Simulation summary

Q: What does r2SCAN give for a neutral P vacancy in Pb2UO2(PO4)2 (P-1) (site 2i at 0.13 0.97 0.18, P-rich)?
A: The defect formation energy is 11.28 eV.

Task: estimate the r2SCAN+U result for a neutral Bi vacancy in BiMnO3 (Pnma) (Bi-rich).
Answer: defect formation energy 2.29 eV

Q: What does r2SCAN give for a neutral aluminum vacancy defect (Vac_Al) in SrAl2Ge2 (P-3m1, trigonal) (Al-rich limit)?
A: The defect formation energy is 2.32 eV.

Q: What does r2SCAN+U give for a neutral fluorine vacancy defect (Vac_F) in MnNbF6 (Fm-3m, cubic) (F-rich limit)?
A: The defect formation energy is 5.80 eV.

Task: estimate the r2SCAN+rVV10 result for a neutral S vacancy in WMoS4 (Cmm2) (site 4e at 0 0.12 0.33, S-rich).
Answer: defect formation energy 3.11 eV

Q: What does r2SCAN give for a neutral rhodium vacancy defect (Vac_Rh) in LaRhSi2 (Cmcm, orthorhombic) (Rh-rich limit) (remark: ends as Si on Rh's site beside a vacancy of Si)?
A: The defect formation energy is 2.13 eV.

Q: What does r2SCAN give for a neutral calcium vacancy defect (Vac_Ca) in calcium dihydrogen diphosphate (CaH2P2O7) (C2/c, monoclinic) (Ca-rich limit)?
A: The defect formation energy is 12.41 eV.

Task: estimate the r2SCAN result for a neutral Sn vacancy in Co3Sn2S2 (R-3m) (site 3a at 0 0 0, Sn-rich).
Answer: defect formation energy 2.04 eV